Computed values

## diamond cubic Si in Fd-3m, no. 227, interstitial Si, charge +1, spin 1/2, about C3v symmetry, nucleus: Si with 5 Si at 2.35 to 2.47 Å, 2.41 Å from the atom with the most spin, mean of 3 alike
r2SCAN on HSE06 geometries results
remark: this charge is never the stable one; the isotropic part lacks core polarization
²⁹Si a_iso: -43.3 MHz
A_dip(²⁹Si) (A∥ = A_iso + 2A_dip): -2.86 MHz

## β-Si3N4, C on the Si site, charge -1, spin 1/2, about C1 symmetry, nucleus: Si with 4 N at 1.72 to 1.75 Å, 2.72 Å from the atom with the most spin
HSE06 results
remark: this charge is never the stable one; the isotropic part lacks core polarization
²⁹Si a_iso: -48.1 MHz
A_dip(²⁹Si) (A∥ = A_iso + 2A_dip): -2.37 MHz

## 4H-SiC in P6_3mc, no. 186, vacancy-N pair (v(C)–N(C)), 4H polytype, charge 0, spin 1/2, on the hexagonal site of C and the quasi-cubic site of C, about Cs symmetry, nucleus: Si with 3 C at 1.88 to 1.92 Å and 1 Si at 2.63 Å, with the most spin, mean of 2 alike
HSE06 results
remark: the isotropic part lacks core polarization
²⁹Si a_iso: -219 MHz
A_dip(²⁹Si) (A∥ = A_iso + 2A_dip): -30.1 MHz